Crystal, Space group, Case, Theory, Remark, Result
pyridine adsorbed on bare 4H-SiC(11-20), -, "undissociated, 0.93 molecules/nm²", r2SCAN+rVV10, this method missed its lab check, adsorption energy (negative if bound) -3.72 eV
Cu, Fm-3m, "ordered alloy with Zn on 1 of 16 Cu sites, neutral Cu15Zn cell of symmetry Im-3m, in tension along [110], other stresses relaxed", r2SCAN meta-GGA, -, true stress at 1% elongation 1.41 GPa; true stress at 2.5% elongation 3.07 GPa; true stress at 5% elongation 4.75 GPa; true stress at 6.2% elongation 5.11 GPa; true stress at 7.5% elongation 5.16 GPa; true stress at 8.1% elongation 5.10 GPa